Simulation summary

formula & space group & method & net spin moment [μB per atom] \\
\hline
Ag3F13 & P-1 & DFT (PBE) & 0.0 \\
Be1 F2 & P6322, No. 182 & r2SCAN meta-GGA & 0.0 \\
Cs2SrBr2Cl2 & I4/mmm & HSEsol & 0.0 \\
F1 Fe1 O1 & Pbca, No. 61 & r2SCAN+U & 0.0 \\
Al5 Cr1 Ti2 & I4/mmm, No. 139 & DFT (PBE) & 0.2 \\
As1 Cl2 Te2 Y3 & Cmmm, No. 65 & r2SCAN meta-GGA & 0.0 \\
Rh5 Ti8 W3 & Pm-3m, No. 221 & r2SCAN meta-GGA & 0.0 \\
O2 Zr1 & P42/m, No. 84 & DFT (PBE) & 0.0 \\